DFT results

O vacancy in the vicinity of the a-In3GaZn2O8/a-Al2O3 interface, 2.8 Å into the amorphous In3GaZn2O8 from interface 2, at a site bonded to 1 Ga + 1 In + 1 Zn by HSE06 hybrid DFT (remark: one site in one model) → net spin magnetic moment in charge state +1 1 μ_B, minimum cross-vacancy Zn-In distance, q = +1 3.00 Å, peak single-atom spin from Hirshfeld population analysis, on In, in the +1 charge state 0.29 μ_B
cubic CoSi (P2_13) by r²SCAN + defect scattering theory (remark: not checked against measurements; only the initial slope, as a whole at.% may add far less) → residual resistivity per at.% excess Si in the dilute limit, with Co vacancies as the compensating defect 286 μΩ cm
Y-substituted m-phase ZrO2 (P21/c) with an Y cation fraction of 12.5% and a compensating O-vacancy fraction of 3.12%, stress-free, one quasi-random Zr28Y4O62 cell by DFT-LDA → shortest pseudocubic lattice parameter 5.134 Å, middle pseudocubic lattice parameter 5.187 Å, largest of the three pseudocubic cell lengths 5.274 Å
[Sr(C6H5O7)(H2O)5]⁻ anion in water, dodecahedral, singlet, ligand bound by 1 alcohol OH and 2 carboxyl O, protonated at coordinated alcohol O; ligand, in any protonation state: citrate by B3LYP-D4/C-PCM with no outer waters → shortest distance from Sr to a coordinated carboxyl O atom 2.537 Å, maximum Sr–O(carboxyl) bond distance 2.573 Å, bond length from Sr to the ligand's alcohol OH 2.549 Å, length of the shortest Sr–OH₂ bond 2.604 Å, maximum Sr–O(water) bond length 2.680 Å
gas-phase reaction ZrF4(thf) → ZrF4 + THF, thf: tetrahydrofuran by a collision-limit estimate on PBE0-D3(BJ) (remark: not checked against measurements) → upper limit of log10 k∞ (k∞ in s⁻¹) at 200 °C 7.9, upper limit of log10 k∞ (k∞ in s⁻¹) at 300 °C 9.6, upper limit of log10 k∞ (k∞ in s⁻¹) at 400 °C 10.7
an isolated pair of neutral Cr and Hg atoms, lowest electronic state found, relative to the separate atoms by scalar-relativistic LDA (remark: not checked against measurements) → interaction energy at a separation of 2.2 Å 0.342 eV, interaction energy at a separation of 2.4 Å -0.344 eV, interaction energy at a separation of 2.6 Å -0.557 eV
ZnO, interstitial carbon atom (C_i) by r²SCAN with HSE06 band edges (remark: a lower state may be missing; an unsure finite-size correction; the host's gap may be too narrow) → (+4/+2) thermodynamic transition level above the valence band edge 1.19 eV, (+4/+2) thermodynamic transition level below the conduction band edge 1.35 eV
monoclinic HfO2, fluorine–aluminum complex (FO–AlHf), charge 0, on the O site with 3 Hf at 2.04 to 2.14 Å by r2SCAN meta-GGA → Bader atomic charge at a single Hf site (distance to defect centre: 3.2 Å) 2.66 e, Bader atomic charge at a single O site (distance to defect centre: 3.2 Å) -1.35 e, Bader atomic charge at a single O site (distance to defect centre: 3.3 Å) -1.29 e, Bader atomic charge at a single O site (distance to defect centre: 3.6 Å) -1.35 e, q_Bader(O) for one atom 3.7 Å from the defect center (lower of 2 distinct values at this distance) -1.36 e, mean net Bader charge of 2 oxygen atoms located 3.7 Å from the center of the defect (algebraically higher of 2 site types there) -1.29 e
orthorhombic RhSi (Pnma) by PBEsol + non-self-consistent spin-orbit coupling on rescaled r²SCAN geometries (remark: not checked against measurements) → area-normalised bulk conductance in the ballistic limit ([001] direction, 300 K) 0.236 ×10¹⁵ S/m²
gas-phase abstraction Ru(EtCp)(dmpd) + H → Ru(cyclo[C(CH2CH2)CHCHCHCH])(dmpd) + H2, dmpd: 2,4-dimethylpentadienyl by transition-state theory with Eckart tunneling on ωB97M-V//ωB97X-D3(BJ) (remark: not checked against measurements) → log₁₀[k∞(100 °C)/(cm³ molec⁻¹ s⁻¹)] -16.5, log₁₀[k∞(200 °C)/(cm³ molec⁻¹ s⁻¹)] -15.3, log₁₀[k∞(300 °C)/(cm³ molec⁻¹ s⁻¹)] -14.5, log₁₀[k∞(400 °C)/(cm³ molec⁻¹ s⁻¹)] -13.9
gaseous Mo(CO)(PH3), name: carbonyl(phosphine)molybdenum by ωB97M-V//ωB97X-D3(BJ) (remark: the singlet is spin-contaminated, so the true gap is probably about twice this; a ground state's spin is unsure; the neutral has a lower form) → S–T gap E_singlet − E_triplet (without ZPVE) 0.26 eV
amorphous Ga2O3, Ga atom (bonded to 4 O; 1.94 Å from the defect) at an O vacancy (charge 0; the missing O was bonded to 3 Ga; nearest metals Ga at 1.6 Å, Ga at 1.6 Å, Ga at 1.9 Å, Ga at 3.4 Å and Ga at 3.5 Å) by r2SCAN meta-GGA (remark: such values missed their lab check; a learned potential made the glass) → ⁷¹Ga quadrupolar coupling constant C_Q -22.1 MHz, EFG asymmetry parameter η 0.29
the gas-phase reaction Hf(CH3)2Cp2 + cyclo[OSiH2OSiH2] → Hf(OSiH2OSiH2(cyclo[CHCHCHCHCH]))(CH3)2Cp, second reactant: a molecular model of a siloxane ring of two Si; surface modeled: silica by ωB97X-D3(BJ) → length of the reacting Hf–C bond in the first reactant 2.50 Å, Mayer bond order in reactant 1 of the Hf–C bond involved in the reaction 1.67, Hirshfeld charge q_Hf in reactant 1 0.53 e, Si–O bond length (reacting bond, second reactant) 1.68 Å, BO_Mayer(Si–O) of the reacting bond in reactant 2 1.06, q_Hirshfeld(Si) at the reaction site in reactant 2 0.5 e
monoclinic As2Se3, interstitial potassium atom (K_i) by HSE06 hybrid DFT (remark: this charge state isn't settled) → shortest K–Se separation, defect charge +1 2.94 Å, shortest K–Se separation, defect charge -1 2.87 Å
oxidation by aqueous H2O2 of the Si–Si bond in silicon modeled as a SiH(SiH3)F–SiH3 cluster, 3 further explicit waters, etchant at 1 mol/L, multistep oxidation by DLPNO-CCSD(T)/CBS//B3LYP-D4 plus ωB97M-V/SMD solvation (remark: this method missed its lab check) → Gibbs free energy of the reactant complex relative to the separated reactants at 25 °C 29.1 kJ/mol, ΔG of the adduct intermediate with respect to the separate reactants at 25 °C 57.9 kJ/mol, G(TS2) − G(separated reactants) for Si–O bond making, Si–Si and O–O bond breaking and H transfer at 25 °C 80.2 kJ/mol, relative Gibbs energy of the post-reaction complex (25 °C, separated reactants as zero) -505.9 kJ/mol
clean InAs(110), reaction Sn (adatom) + In (top layer) → Sn (top layer) + In (adatom) (an adatom's exchange into the top layer), 1.57 nm² cell by rev-vdW-DF2//r²SCAN+rVV10 (remark: not checked against measurements) → forward activation energy 0.87 eV, barrier for the reverse reaction 1.41 eV
loss of NH3 from Ru(CO)4(NH3) to give Ru(CO)4 in the gas phase by B2GP-PLYP-D3(BJ)//ωB97X-D3(BJ) (remark: not checked against measurements) → ΔE_diss(0 K) 0.92 eV
gas-phase ion-pair formation e⁻ + PH(NHMe)2 → PH(NHMe)⁻ + NHMe⁺ (rearranged) + e⁻ by ωB97M-V//ωB97X-D3(BJ) (remark: not checked against measurements) → thermochemical onset at 0 K 8.45 eV
Sn(NMe2)4 adsorbed on β-Si3N4(0001) with 6.0 F and 6.0 NH per nm², coverage 0.67 per nm², intact by HSE06-D3//r²SCAN+rVV10 (remark: not checked against measurements) → adsorption energy, negative when adsorption is favourable -0.75 eV
gas-phase dissociation SiEt(NMe2)2 → SiEt(NMe2) + NMe2 by ωB97M-V//ωB97X-D3(BJ) (remark: not checked against measurements) → ΔE_diss(0 K) 2.13 eV
Si–Si bond breaking by F⁻ attack on SiH(SiH3)(OH)-SiH3 in water (cluster model for Si), 3 further explicit waters, etchant at 1 mol/L, associative path by DLPNO-CCSD(T)/CBS//B3LYP-D4 plus ωB97M-V/SMD solvation (remark: this method missed its lab check) → Gibbs free energy of the reactant complex relative to the separated reactants at 25 °C 23.7 kJ/mol, ΔG_TS1 relative to the sum of the isolated reactants (Si–F bond making, T = 25 °C) 50.1 kJ/mol, relative Gibbs energy of intermediate 1 (adduct, 25 °C, separated reactants = 0) 40.2 kJ/mol, ΔG of the second intermediate vs. separated reactants (bond broken, new group bound to the center, 25 °C) 52.8 kJ/mol, relative Gibbs energy of the post-reaction complex (25 °C, separated reactants as zero) -59.6 kJ/mol
the reaction Al(CH3)2Cl* + RuCl2(CO)3* → Al(CH3)2Cl2* + RuCl(CO)3* on Al-terminated RuAl(100) by harmonic transition-state theory on optB88-vdW//rev-vdW-DF2 (remark: the same calculation in rev-vdW-DF2 missed its lab check on barriers; close to its periodic image, so may depend on the cell's size; no saddle, as the path falls straight to the products) → log10 of the forward rate constant in site⁻¹ s⁻¹ at 200 °C and unit coverages 10.8, log10 of the forward rate constant in site⁻¹ s⁻¹ at 300 °C and unit coverages 11.1, log10 of the forward rate constant in site⁻¹ s⁻¹ at 400 °C and unit coverages 11.3, log10 kb (s⁻¹ per site, unit coverages) at 300 °C 8.5
L12 Al3Sc, lithium at the scandium position (LiSc) by DFT (PBEsol) (remark: not checked against measurements) → Ω_rel -2.0 Å3, rate of change of formation energy with (001) in-plane biaxial tensile strain 18 meV/%, strain derivative of the defect formation energy under uniaxial tension along [100] 7 meV/%
aqueous oxidation of the Si-Si bond of SiH2(OH)-SiH2PH2 (a cluster model of phosphorus-doped silicon) by H2O2, 3 further explicit waters, etchant at 1 mol/L, multistep oxidation by PBE0-D3(BJ)/SMD//B3LYP-D4 (remark: this method missed its lab check; the change with temperature is unreliable) → common logarithm of the transition-state theory (TST) rate per bond per second in 1 molar etchant at 80 °C -0.5